First-principles data

Within DD-RSH-CAM, a Mo_Al center in Ga3AlP4 (P-43m, no. 215) (ordered alloy) is found to have an E_ZPL (electron capture, initial charge +1) of 1.19 eV, a relaxation energy for electron capture in charge state +1 of 0.11 eV, a photoluminescence peak energy for radiative recombination of a conduction-band electron with the defect in charge state +1 of 1.08 eV and a luminescence band width at 300 K for capture of an electron by the defect with charge +1 of 0.18 eV.

The 96 O atoms in amorphous In-Ga-Zn oxide (In:Ga:Zn = 1:3:2) (defect-free, quenched sample 8) was studied in HSE06 on r2SCAN geometries (remark: such values missed their lab check; a learned potential made the glass), where its absolute oxygen-17 quadrupolar coupling C_Q averaged over all oxygen atoms equals 4.27 MHz, its mean absolute value of C_Q (e²qQ/h) for ¹⁷O at the 66 sites bound to 3 metal centres equals 4.95 MHz and its mean absolute value of C_Q (e²qQ/h) for ¹⁷O at the 29 sites bound to 4 metal centres equals 2.72 MHz.